First-principles data

4H-SiC [No. 186], boron at an interstitial site, 4H polytype, +1 charge state, free-carrier scattering neglected, directionally averaged by HSE06 (partly with r2SCAN force constants) + T-matrix and Boltzmann transport (remark: the same calculation in r2SCAN missed its lab check on dopants that give free carriers; the defect's scattering is probably a little low; from a small supercell, whose images affect the defect strongly) => 300 K lattice thermal conductivity at a defect density of 1E17 cm-3 471 W m⁻¹ K⁻¹, k_L (300 K, defect conc. 1e18 cm⁻³) 465 W m⁻¹ K⁻¹, lattice heat conductivity for 1 × 10¹⁹ defects per cubic centimeter at room temperature 422 W m⁻¹ K⁻¹, κ_L at room temperature with 1 × 10²⁰ defects/cm³ 285 W m⁻¹ K⁻¹, κ_lat(300 K) at a defect concentration of 1×10²¹ cm⁻³ 146 W m⁻¹ K⁻¹
beta-Si3N4 [P63/m], interstitial H, charge +1, no free-carrier scattering, averaged over directions by PBEsol (partly with r2SCAN force constants) + T-matrix and Boltzmann transport (remark: the same calculation in r2SCAN missed its lab check on dopants that give free carriers; the defect's scattering is probably a little low; this method makes the pure crystal's conductivity far too high) => 300 K lattice thermal conductivity at a defect density of 1E17 cm-3 163 W m⁻¹ K⁻¹, k_L (300 K, defect conc. 1e18 cm⁻³) 163 W m⁻¹ K⁻¹, lattice heat conductivity for 1 × 10¹⁹ defects per cubic centimeter at room temperature 160 W m⁻¹ K⁻¹, κ_L at room temperature with 1 × 10²⁰ defects/cm³ 140 W m⁻¹ K⁻¹, κ_lat(300 K) at a defect concentration of 1×10²¹ cm⁻³ 86.0 W m⁻¹ K⁻¹